DFT results

Compound, Space group, Case, Theory, Computed band gap [eV]
InAlO3, P63/mmc, -1.5% biaxial strain in the (0001) plane, GGA-PBE, 2.53
Pt₄GeSi₃, #6, -0.8% uniaxial strain along [010], WC, 0.00